With LAK on r2SCAN geometries, we obtain for an O atom (neighbours Ga at 1.86 Å (which has 4 O), Zn at 1.99 Å (4 O), In at 2.13 Å (5 O); 1.7 Å from the defect) at an O vacancy (charge +2; the missing O was bonded to 1 In, 1 Ga and 1 Zn; nearest metals Zn at 2.0 Å, In at 2.3 Å, Ga at 2.9 Å, Zn at 3.2 Å and Ga at 3.3 Å) in low-density a-InGaZnO₄ (ρ = 4.75 g/cm³) (remark: such values missed their lab check; a learned potential made the glass) a NQCC C_Q for ¹⁷O of 5.29 MHz and an asymmetry parameter η of the electric field gradient tensor of 0.47.
With HSE06 on r2SCAN geometries, we obtain for an O atom (bonded to 1 In and 2 Ga; 3.65 Å from the defect) at an O vacancy holding two H (charge +2; as one H on metal and a hydroxyl; the missing O was bonded to 1 In and 2 Zn; nearest metals Zn at 1.9 Å, In at 2.2 Å, Zn at 2.4 Å, In at 3.1 Å and Zn at 3.6 Å) in a-InGaZnO (In:Ga:Zn = 2:1:3) (remark: such values missed their lab check; a learned potential made the glass) a NQCC C_Q for ¹⁷O of 5.33 MHz.